Calculated properties

SiMe3(NMe2) adsorbed on bare amorphous HfO2, adsorbed without dissociation, 0.84/nm²; HSE06-D3//r²SCAN+rVV10 (remark: not checked against measurements; one small patch, and a learned potential made the glass); E_slab+ads − E_slab − E_ads,free: -1.94 eV
amorphous InGaZnO4 with 6.9 OH groups/nm², surface O atom (bonded to Ga and In, and to Al of the adsorbate; 1.2 Å below the adsorbate-free surface's top heavy atom) beside the adsorbed product of the step O-AlEt2* + H2O → O-AlEt(OH)* + C2H6 (earlier: AlEt3 monomer binds at O-H and loses Et as C2H6), surface coverage 0.86 nm⁻²; PBEsol ΔSCF on r²SCAN+rVV10 geometries (remark: its lab check passed, but had no case like this; one small patch, and a learned potential made the glass; the surface is metastable, as it has a lower form; the product may have lower forms); BE(O 1s) relative to E_vac of the surface prior to adsorption (single-line experimental calibration): 535.43 eV; binding energy offset of the oxygen 1s photoemission peak from the substrate's own peak: 0.79 eV
a-Si3N4 terminated by F (4.3 nm⁻²) and NH (4.3 nm⁻²), O atom (in C2H3O2; bonded to C; accepting an H bond from N) of reacted acetic acid (split into C2H3O2 (on Si) and H (on N)), surface coverage 0.86 nm⁻²; HSE06 ΔSCF on r²SCAN+rVV10 geometries (remark: its lab check passed, but had no case like this; one small patch, and a learned potential made the glass; the surface is metastable, as it has a lower form; other products may be lower); BE(O 1s) relative to E_vac of the surface prior to adsorption (single-line experimental calibration): 537.07 eV
amorphous In-Ga oxide (In:Ga = 2:1), O atom (bonded to 2 In and 1 Ga; 3.21 Å from the defect) at an O vacancy (charge +2; the missing O was bonded to 1 In and 2 Ga; nearest metals Ga at 2.1 Å, In at 2.2 Å, Ga at 2.6 Å, Ga at 2.8 Å and In at 3.6 Å); r²SCAN (remark: such values missed their lab check; a learned potential made the glass; includes a lasting rearrangement of the glass; the sign means little, as η is near 1); ¹⁷O quadrupole coupling C_Q (eQV_zz/h): -5.02 MHz; EFG asymmetry parameter η: 0.93
Si(100)-(2×1) with every dimer capped by one OH and one H, the OH groups aligned on one side of the row, C atom (in C9H24HfN3; bonded to 3 H and N; one of 3 alike) of the adsorbed product of the step O-H* + Hf(NEtMe)4 → O-Hf(NEtMe)3* + HNEtMe, surface coverage 0.85 nm⁻²; r²SCAN ΔSCF on r²SCAN+rVV10 geometries (remark: not checked against measurements; the surface is metastable, as it has a lower form; the product may have lower forms); core-level shift of C 1s, referenced to C bonded to 3 H and N in isolated Hf(NEtMe)4, mean of 4 such atoms: -0.29 eV; initial state contribution to the C 1s XPS shift relative to C bonded to 3 H and N in Hf(NEtMe)4 vapour, mean of 4 such atoms: 0.52 eV; relaxation part of the C 1s core-level binding-energy shift relative to C with 3 H and N neighbors in isolated gas-phase tetrakis(ethylmethylamino)hafnium, averaged over 4 such atoms: -0.81 eV
transition state of the gas-phase protolysis Nb(N(CH3)2)5 + CH3OH → Nb(N(CH3)2)4(CH3O) + HN(CH3)2, on the singlet surface; ωB97X-D3(BJ); absolute value of the imaginary frequency: 653 cm^-1; net charge of the first reactant fragment from Hirshfeld population analysis: 0.03 e
gaseous Nb(SiH3)Cl4, name: tetrachloro(silyl)niobium; CCSD(T)//ωB97X-D3(BJ) (remark: not checked against measurements); vertical IE: 9.46 eV; adiabatic ionization energy (AIE) including structural rearrangement of the cation: 7.57 eV; vertical electron affinity: 2.33 eV; adiabatic electron affinity: 2.82 eV; anion vertical electron detachment energy (VEDE): 3.20 eV
gaseous AlCl3(PMe3), name: trichloro(trimethylphosphine)aluminium; G0W0@ωB97X-D3(BJ)//ωB97X-D3(BJ); binding energy of occupied level 1 counted down from the HOMO, degenerate levels counted once: 10.4 eV
hafnon (HfSiO4), Sb_{Hf}, charge 0, spin 1/2, about D2d symmetry, nucleus: Hf with 8 O at 2.11 to 2.27 Å, 3.63 Å from the atom with the most spin, mean of 4 alike; r²SCAN on HSE06 geometries (remark: this charge is never the stable one; the isotropic part lacks core polarization); ¹⁷⁷Hf isotropic hyperfine parameter a_iso: -3.07 MHz; axial part (A∥ − A_iso)/2 of the ¹⁷⁷Hf hyperfine tensor: -0.10 MHz
interface between SiO2 and Si(110), Si dangling bond (backed by three Si, a centre of the Pb family) near the interface, 0.9 Å into the Si from interface 1, total charge 0, reaction: Si• + H2S → Si-SH + H; HSE06 + transition-state theory with a kT/h prefactor (remark: one path at one site in one model; the bonds that change differ from those named; the released atom ends up bonded, not free; the products have a lower arrangement; not checked against measurements); decadic logarithm of the ZPVE-corrected rate constant of the reverse reaction in s⁻¹ at 125 °C: 7.2; decadic logarithm of the ZPVE-corrected rate constant of the reverse reaction in s⁻¹ at 400 °C: 9.8
RhSi (Pnma), Ru migration by the interstitial mechanism, axes b < a < c; optB86b-vdW on r²SCAN geometries (remark: not checked against measurements); migration energy along [010]: 1.31 eV; migration barrier within the (001) plane: 2.24 eV; Em (3D): 2.30 eV; highest saddle-point energy along the Ru diffusion path relative to bulk Ru: 4.26 eV; energy of the true interstitial relative to the lowest-energy configuration, in which it occupies a host site: 0.27 eV; interstitial migration energy Em along a path that never takes a substitutional site: 1.88 eV
4H-SiC (P6_3mc, #186), S_{C}–Mg_{Si} center, 4H polytype, charge +1, spin 1/2, on the quasi-cubic site of C and the quasi-cubic site of Si, about C1 symmetry, nucleus: Si with 4 C at 1.85 to 1.89 Å, 1.85 Å from the atom with the most spin; PBEsol on HSE06 geometries (remark: the isotropic part lacks core polarization); A_iso(²⁹Si): 16.5 MHz; anisotropic ²⁹Si hyperfine constant b (A∥ = a + 2b): -1.42 MHz